Computed values

WAl₂Sr₃O₉ (P-3m1, no. 164)
functional: DFT (r2SCAN)
conduction-band polaron mass: 3.3 m_0
polaron-renormalized hole effective mass: 4.1 m_0

Hf3TiS8 (R-3m)
functional: r2SCAN+rVV10 and r2SCAN
conduction-band polaron mass: 1.1 m_0

calcium zirconate (R3c, no. 161)
functional: DFT (r2SCAN)
conduction-band polaron mass: 7.7 m_0
polaron-renormalized hole effective mass: 14 m_0

barium phosphate (R-3m, no. 166)
functional: DFT (r2SCAN)
conduction-band polaron mass: 4.7 m_0

Ca2AlNbO6 (P21/c)
functional: DFT (r2SCAN)
conduction-band polaron mass: 5.2 m_0

Ca3GeO (Pnma)
functional: DFT (r2SCAN)
conduction-band polaron mass: 0.16 m_0
polaron-renormalized hole effective mass: 0.17 m_0

tristrontium tungstate (R-3, no. 148)
functional: DFT (r2SCAN)
conduction-band polaron mass: 3.7 m_0

beta-hafnium molybdate (C2/c, no. 15)
functional: DFT (r2SCAN)
conduction-band polaron mass: 3.8 m_0